Simulation summary

Compound; System; Method; Remark; Result
amorphous SiO2 with 1.4 free OH per nm²; etch step (*O)3Si(OH) + H2O(g) → (*O)2Si(OH)2 + *OH (H2O breaking the Si-O back bond, with a neighbouring group of the surface as the proton's relay), at the Si that starts bonded to O at 1.62, O at 1.64, O at 1.64 and O at 1.66 Å, whose 1.64 Å bond breaks, 1.45 nm² cell; RPBE//r2SCAN+rVV10; "not checked against measurements; one patch of a glass that a learned potential made; one site of one small amorphous model; other bonds change too; the surface is metastable, as it has a lower form"; energy of reaction (infinitely separated reactants to product) -0.04 eV
otherwise clean silicon(001)-2×1, strained by +1.5% in-plane; "reaction SiH2Cl* → SiH2* + Cl* (decomposition of an adsorbed fragment; the group's Cl moves to a surface Si atom that is three or more bonds from its site, and its Si atom bonds to a surface Si atom that is two bonds from its site) at the two atoms of one dimer (Si-SiH2Cl and Si-Cl), in-plane supercell area 2.44 nm²"; r2SCAN+rVV10; "not checked against measurements; a state with two lone dangling bonds may have a lower, spin-polarized form; the reference surface relaxed to a lower form"; energy of the products relative to the reactants -0.64 eV